DFT results

## Cd2MnO3 (Immm)
r²SCAN results
net moment: 0.00 μB per atom